Computed values

Formula; System; Method; Remark; Result
Mo((CH3)3CN)2(N(CH3)2)2 adsorbed on Mo(110) precovered with 14.3 Zn per nm²; surface cell area 1.75 nm²; rev-vdW-DF2; this method missed its lab check on clean surfaces; ΔE_ads (negative for stable adsorption) -1.18 eV
AlMe2Cl adsorbed on chlorinated α-Al2O3(0001), with 5.1 terminal Cl and 5.1 bridging OH per nm²; coverage 0.73 per nm², intact; HSE06-D3//r²SCAN+rVV10; "not checked against measurements; counts from the monomer, though the vapour can be largely dimers"; binding energy to the surface (negative if bound) -0.91 eV
adsorbed F atom on the Al-terminated RuAl(100) surface precovered with 4.7 I atoms/nm²; surface cell area 1.07 nm²; rev-vdW-DF2; this method missed its lab check on clean surfaces; "ΔE_ads (negative for stable adsorption) -5.53 eV; coverage-induced change in adsorption energy from the clean surface (positive if weaker) 0.39 eV"
Fe(acac)3 adsorbed on α-cristobalite SiO2(101) with 4.9 single silanols per nm²; coverage 0.61 per nm², intact; r²SCAN+rVV10; this method missed its lab check; binding energy to the surface (negative if bound) -1.52 eV
Co(CO)3(NO) adsorbed on Ru(0001) precovered with 1 ML H in fcc hollows; coverage 0.99 × 10¹⁴ cm⁻², molecular state; vdW-DF2; "not checked against measurements; at best metastable, as a reacted form is lower in r2SCAN+rVV10"; binding energy to the surface (negative if bound) -0.39 eV
PH3 adsorbed on H-terminated Si(111), with one H on each top Si atom; coverage 0.87 × 10¹⁴ cm⁻², molecular state; RPA@PBEsol//r²SCAN+rVV10; not checked against measurements; binding energy to the surface (negative if bound) -0.10 eV
trimethyl(pyrrolidino)silane adsorbed on amorphous HfO2 with 6.7 OH per nm²; coverage 0.84 × 10¹⁴ cm⁻², molecular state; rev-vdW-DF2//r²SCAN+rVV10; "not checked against measurements; one small patch, and a learned potential made the glass"; binding energy to the surface (negative if bound) -0.97 eV
Al(CH3CH(CH3)O)Cl2* on Al-terminated γ-TiAl(110); -; rev-vdW-DF2; this method missed its lab check; "ΔE_ads (negative for stable adsorption) -2.61 eV; reaction energy of formation from solid aluminum and the gases CH4, H2O, HCl and H2 -3.30 eV"
hexafluorobutadiene adsorbed on β-Si3N4(0001) with 6.0 F and 6.0 NH per nm²; coverage 0.67 × 10¹⁴ cm⁻², molecular state; r²SCAN+rVV10; not checked against measurements; binding energy to the surface (negative if bound) -0.52 eV
CH2CHCHCCCH2 on the Al/Ir-terminated (110) surface of IrAl; -; RPBE//rev-vdW-DF2; the same calculation in rev-vdW-DF2 missed its lab check; "ΔE_ads (negative for stable adsorption) -1.84 eV; energy of formation from CH4(g) and H2(g) 7.94 eV"
BuOH adsorbed on TiN(111), with a full layer of NH in the places of the next N; coverage 1.08 per nm², intact; r²SCAN+rVV10; "not checked against measurements; an idealized termination"; binding energy to the surface (negative if bound) -0.65 eV
H2S adsorbed on bare Ge(100), with buckled dimers (p(2×2)); coverage 0.78 per nm², intact; r²SCAN+rVV10; this method missed its lab check; binding energy to the surface (negative if bound) -0.79 eV
HF adsorbed on bare InP(110); coverage 0.68 per nm², intact; RPA@PBEsol//r²SCAN+rVV10; not checked against measurements; binding energy to the surface (negative if bound) -0.43 eV
MeCHO adsorbed on 4H-SiC(0001), with one OH on each top Si atom; coverage 1.02 × 10¹⁴ cm⁻², molecular state; RPBE-D3//r²SCAN+rVV10; "not checked against measurements; an idealized termination"; binding energy to the surface (negative if bound) -0.26 eV
N2H4 adsorbed on Ir(111) precovered with 11.6 F per nm²; 1.03 nm² cell; rev-vdW-DF2; this method missed its lab check on clean surfaces; "ΔE_ads (negative for stable adsorption) -4.21 eV; coverage-induced change in adsorption energy from the clean surface (positive if weaker) -2.48 eV"
H adatom on mixed NH2/NH3-terminated GaN(0001), 3:1 NH2:NH3 on the top Ga atoms; surface concentration 0.95E14 cm-2; r²SCAN+rVV10; "not checked against measurements; a self-trapped state could be lower; the gap nearly closes, so it's sensitive to the cell and method; the slab has an unscreened polarization field"; "binding energy to the surface (negative if bound) -1.12 eV; adsorption energy referenced to half a gas-phase H2 molecule 1.21 eV"